Calculated properties

| Crystal | Symmetry | Case | Method | Calculated band gap [eV] |
|---|---|---|---|---|
| TiNb2Mo3 intermetallic | Amm2, orthorhombic | (010)-oriented surface, 6.8 Å thick | DFT-HSE06 | 0.00 |